Simulation summary

When Rh_Mg in MgZn3Se4 [P-43m, no. 215] (an ordered alloy) is calculated with DD-RSH-CAM, the nearest-neighbour distance dNN of Rh (neighbour: Se), charge -1 is 2.52 angstrom and the off-center displacement of Rh (charge state -1) is 0.27 angstrom.